Calculated properties

We ran HSE06 ΔSCF on r2SCAN geometries on a defect pair of an O interstitial and an interstitial H atom in indium gallium zinc oxide (InGaZnO₄) (P2/m, #10) (Ga and Zn ordered in rows, charge +1, on the O site with 1 Ga at 1.94 Å and 3 In at 2.21 to 2.23 Å, atom: Zn with 4 O at 1.91 to 1.99 Å, 3.6 Å from the defect) (remark: such values missed their lab check, which had only other elements) and found that its ΔBE(Zn 2p) vs. defect-free bulk is 0.61 eV.
When HfO₂ (polar orthorhombic Pca2₁) doped with Gd on 6.25% of the cation sublattice and charge-balanced by vacancies on 1.56% of O sites ((111) film at -2% biaxial strain, one quasi-random Hf30Gd2O63 cell) is calculated with PBEsol (remark: not checked against measurements), the orientationally averaged static dielectric constant, clamped cell is 21.6, the ε_⊥ (static, normal to the film plane, fixed strain) is 22.7, the ⟨ε_∞⟩ is 5.10, the static dielectric tensor component ε_11 at fixed strain, with 1 along the long axis a is 19.1, the strain-clamped static dielectric constant ε_bb is 23.1 and the low-frequency dielectric constant along [001], the polar axis, at constant strain is 22.6.
When an O atom (neighbours In at 2.08 Å (which has 5 O), In at 2.12 Å (6 O), In at 2.14 Å (6 O)) in a-In₂O₃ (defect-free, quenched sample 2) is calculated with r2SCAN (remark: not checked against measurements; a learned potential made the glass), the initial-state oxygen 1s core-electron binding energy minus its mean value in the film without defects is 0.03 eV.
When the reaction Ni(N2H4)2* + 2 Cl* → Ni vacancy + NiCl2(N2H4)2(g) at a top Ni atom (originally bonded to 5 Cl) on NiCl₂(101̄4) (1.44 nm² cell) is calculated with ωB97M-V//r2SCAN+rVV10 (remark: not checked against measurements; another spin state is close in energy), the ΔE_des of the etch product is 4.00 eV.